We ran HSE on FeAu5 in Cmmm and found that its frequency of the lowest Γ-point optical mode (negative values denote imaginary frequencies) is 57.57 cm-1.
We ran GGA-PBEsol on Li4CaBi2 in R-3m (constrained to the Li4CaSb2 lattice) and found that its frequency of the lowest Γ-point optical mode (negative values denote imaginary frequencies) is 53.97 cm-1.
We ran r²SCAN on TiSiCSn in R3m and found that its frequency of the lowest Γ-point optical mode (negative values denote imaginary frequencies) is 73.63 cm-1.
When V3S2 in I4/mmm (at 3 GPa) is calculated with rVV10, the frequency of the lowest Γ-point optical mode (negative values denote imaginary frequencies) is 88.58 cm-1.
When cubic Na3Sb in Fm-3m (under uniaxial strain of +1% in the [001] direction, other dimensions fixed) is calculated with GGA-PBEsol, the frequency of the lowest Γ-point optical mode (negative values denote imaginary frequencies) is 82.10 cm-1.
When Pd2AgZn in Fm-3m (at 4 GPa) is calculated with HSE, the frequency of the lowest Γ-point optical mode (negative values denote imaginary frequencies) is 149.6 cm-1.
We ran GGA-PBEsol on Be2Zn3S2Te3 in R3m and found that its frequency of the lowest Γ-point optical mode (negative values denote imaginary frequencies) is 34.81 cm-1.
We ran GGA-PBEsol on In4GaAs2P3 in R3m and found that its frequency of the lowest Γ-point optical mode (negative values denote imaginary frequencies) is 34.05 cm-1 and its basal-plane (⊥ c) lattice thermal conductivity at T = 300 K is 17.39 W/(m K).
When ZrMoS4 in Pm (+3% (001) biaxial strain) is calculated with HSE06+D3(BJ), the frequency of the lowest Γ-point optical mode (negative values denote imaginary frequencies) is 112.4 cm-1.
When VTiWSi6 in P2 is calculated with PET-OMAD-S (machine-learned potential), the frequency of the lowest Γ-point optical mode (negative values denote imaginary frequencies) is 143.4 cm-1.
We ran DFT-LDA on CaAg2Se2 in P-3m1 and found that its frequency of the lowest Γ-point optical mode (negative values denote imaginary frequencies) is 68.12 cm-1.
When CaAuGe in P-6m2 (constrained to the BaAuGe lattice) is calculated with HSE, the frequency of the lowest Γ-point optical mode (negative values denote imaginary frequencies) is 34.49 cm-1.
We ran Stillinger-Weber (force field) on ordered ZnSe0.5Te0.5 in Pmn21 and found that its frequency of the lowest Γ-point optical mode (negative values denote imaginary frequencies) is 69.09 cm-1.
We ran GGA-PBEsol on Hf3Ta2NbC6 in P-3m1 and found that its frequency of the lowest Γ-point optical mode (negative values denote imaginary frequencies) is 77.39 cm-1, its phonon-limited basal-plane resistivity at 300 K is 17.50 uOhm cm, its e-ph resistivity at 300 K (I ∥ c) is 16.50 uOhm cm, its λep is 0.520 and its electronic MFP λe (T = 300 K) is 6.568 nm.
When ZnHOF in R3m (started as Cm) is calculated with GGA-PBEsol, the frequency of the lowest Γ-point optical mode (negative values denote imaginary frequencies) is 148.8 cm-1, the ε∞ (isotropic average) is 2.804 and the directionally averaged long-wavelength refractive index is 1.675.
When Ga3AlP3N in Pmm2 is calculated with PET-OMat-S (machine-learned potential), the frequency of the lowest Γ-point optical mode (negative values denote imaginary frequencies) is 91.63 cm-1.
We ran AM05 on Pb2SSe in I41/amd (at 3 GPa) and found that its frequency of the lowest Γ-point optical mode (negative values denote imaginary frequencies) is 37.66 cm-1.
We ran GGA-PBEsol on K2CuBi in Cmcm and found that its frequency of the lowest Γ-point optical mode (negative values denote imaginary frequencies) is -32.12 cm-1.
We ran r2SCAN+D3(BJ)-ATM on K2ZrF6 in P-31m and found that its frequency of the lowest Γ-point optical mode (negative values denote imaginary frequencies) is -39.30 cm-1, its ε∞ (isotropic average) is 1.971, its directionally averaged long-wavelength refractive index is 1.404 and its birefringence n∥ − n⊥ relative to the optic axis is -0.004. As measured, K2ZrF6 (monoclinic, C2/c) has a refractive index of 1.466 (at 589 nm).
We ran PBEsol+SOC on Mg3CdTe4 in P-4m2 and found that its frequency of the lowest Γ-point optical mode (negative values denote imaginary frequencies) is 34.65 cm-1.
When CdIn2SiO6 in R3 is calculated with MACE-MPA-0+D3(BJ) (machine-learned potential), the frequency of the lowest Γ-point optical mode (negative values denote imaginary frequencies) is 103.5 cm-1.
We ran CHGNet 0.3.0 (machine-learned potential) on FeSi in Pm-3m ((110) in-plane biaxial strain of +2%, no out-of-plane cell relaxation) and found that its frequency of the lowest Γ-point optical mode (negative values denote imaginary frequencies) is -123.6 cm-1.
When In2Ga5Sb7 in I-4m2 is calculated with r²SCAN, the frequency of the lowest Γ-point optical mode (negative values denote imaginary frequencies) is 32.93 cm-1, the isotropic average of the lattice thermal conductivity tensor at 300 K is 13.02 W/(m K), the basal-plane (⊥ c) lattice thermal conductivity at T = 300 K is 15.13 W/(m K) and the average lattice thermal conductivity of the isotopically pure crystal at 300 K is 13.17 W/(m K).
When TiFeNiAl in F-43m (+4.5% biaxial strain in the (001) plane, other dimensions held) is calculated with GGA-PBEsol, the frequency of the lowest Γ-point optical mode (negative values denote imaginary frequencies) is 177.6 cm-1.
When Ba3CdO4 in Cmmm (on the lattice of Ba3SrO4) is calculated with r²SCAN, the frequency of the lowest Γ-point optical mode (negative values denote imaginary frequencies) is -128.0 cm-1, the ε∞ (isotropic average) is 4.491 and the directionally averaged long-wavelength refractive index is 2.119.
We ran r2SCAN+D3(BJ) on Sb2Se2Te in R-3m (+3% shear strain between [11-20] and [0001]) and found that its frequency of the lowest Γ-point optical mode (negative values denote imaginary frequencies) is 46.34 cm-1.
When cubic BAs in F-43m (-3% uniaxial strain along [001]) is calculated with PBEsol+D3, the frequency of the lowest Γ-point optical mode (negative values denote imaginary frequencies) is 713.1 cm-1.
We ran SevenNet-0 (machine-learned potential) on SrBe2PAs in I4mm and found that its frequency of the lowest Γ-point optical mode (negative values denote imaginary frequencies) is 70.27 cm-1.
When ZnCd4S2Se3 in R3m (-1% (0001) biaxial strain) is calculated with GGA-PBEsol, the frequency of the lowest Γ-point optical mode (negative values denote imaginary frequencies) is 24.70 cm-1.
We ran MACE-MPA-0 (machine-learned potential) on CsAgS in P-6m2 and found that its frequency of the lowest Γ-point optical mode (negative values denote imaginary frequencies) is 54.35 cm-1.
We ran r²SCAN on rhombohedral BiAlO3 (+4.5% shear, axes [1-100] and [11-20]) and found that its frequency of the lowest Γ-point optical mode (negative values denote imaginary frequencies) is 72.06 cm-1, its ε∞ (isotropic average) is 5.440 and its directionally averaged long-wavelength refractive index is 2.332.
When Li2MgI4 in Cmmm (constrained to the Li2CdI4 lattice) is calculated with r²SCAN, the frequency of the lowest Γ-point optical mode (negative values denote imaginary frequencies) is 45.33 cm-1, the ε∞ (isotropic average) is 3.711 and the directionally averaged long-wavelength refractive index is 1.927.